r²SCAN+U ΔSCF, scaled to measurement gives trigonal SrSiTeO6 (space group P312, No. 149) an est. first 4f-to-5d transition energy of Ce(III) in absorption of 3.82 eV. r²SCAN gives a (0 0 1)-oriented surface of tetragonal Cu2Hf (space group I4/mmm, No. 139) an E_surf of 2.0 J m-2. r²SCAN+rVV10 predicts that the (11-26) surface of Mn3FeS6 (space group R-3) has an E_surf of 0.6 J m-2. r²SCAN predicts that orthorhombic Sn2U (space group Cmmm, No. 65) has an elongation of the equilibrium crystal habit of 1.08, an ECS flatness of 1.07, a fraction of the Wulff shape covered by the predominant {hkl} family of 39 %, a mean surface energy of the equilibrium morphology of 0.933 J m-2, an E_f of a 5 nm nanoparticle of -0.119 eV/atom and an equilibrium morphology sphericity of 0.94. r²SCAN+rVV10 predicts that Cu2HgSiTe4 (space group P-42m) has a shear elastic modulus of 21 GPa and a Young's modulus of 57 GPa. HSE06 gives orthorhombic Er2SrSe4 (space group Pnma, No. 62) (remark: 4f levels left out) a calculated Eg of 2.2 eV. r²SCAN+U+rVV10, quasi-harmonic to first order gives orthorhombic VMnCuO4 (space group Cmcm, No. 63) an average linear thermal expansion coefficient at room temperature (r2SCAN+U) of 10.6 10⁻⁶/K, a mean αL (r²SCAN+U, 300–1000 K) of 11.7 10⁻⁶/K, a mean Grüneisen coefficient at room temperature using Hubbard-corrected r2SCAN of 1.39 and an αK_T at room temperature from r²SCAN+U of 3.89 MPa/K. r²SCAN gives BiCuOSe (space group P4/nmm) an average volume per atom of 17 Å³/atom.